When Fe2Ca2N3 (C2/m) is calculated with DFT-r2SCAN, the shear modulus is 56 GPa and the Young's modulus is 144 GPa. We ran r²SCAN+rVV10 on LaSnO (P4/nmm) and found that its shear modulus is 35 GPa and its Young's modulus is 90 GPa. When Cu3BiSe4 (I-42m) is calculated with r²SCAN+rVV10, the shear modulus is 16 GPa and the Young's modulus is 45 GPa. When VSCl (I-4m2) is calculated with DFT-r2SCAN, the shear modulus is 26 GPa and the Young's modulus is 64 GPa. When SnAg2Te2Se (Cmc21) is calculated with DFT-r2SCAN, the shear modulus is 12 GPa and the Young's modulus is 33 GPa. We ran r²SCAN+rVV10 on RuSbS (P21/c) and found that its shear modulus is 99 GPa and its Young's modulus is 243 GPa. When Li2TeCl6 (P-31m) is calculated with r²SCAN+rVV10, the shear modulus is 10 GPa and the Young's modulus is 25 GPa. We ran DFT-r2SCAN on Ti3In2N (P4132) and found that its shear modulus is 84 GPa and its Young's modulus is 212 GPa. We ran DFT-r2SCAN on InTb2Ge2 (P4/mbm) and found that its shear modulus is 37 GPa and its Young's modulus is 95 GPa. When SnCdRb2O4 (I-4) is calculated with DFT-r2SCAN, the shear modulus is 13 GPa and the Young's modulus is 35 GPa. We ran DFT-r2SCAN on Al2V3B2 (Cmmm) and found that its shear modulus is 118 GPa and its Young's modulus is 284 GPa. We ran DFT-r2SCAN on strontium ferrate(VI) (SrFeO4) (I41/a) and found that its shear modulus is 28 GPa and its Young's modulus is 74 GPa.